| Compound | Symmetry | Functional | Result |
|---|---|---|---|
| SrTaO2N | Ama2 | DFT-r2SCAN | splitting of the top two valence bands 0.67 eV |
| lanthanum palladium zinc germanide La₂PdZn₃Ge₄ | P-4m2, tetragonal | DFT-r2SCAN | average Bader charge of La 1.53 e; average Bader charge of Pd -0.71 e; average Bader charge of Zn 0.04 e; average Bader charge of Ge -0.62 e |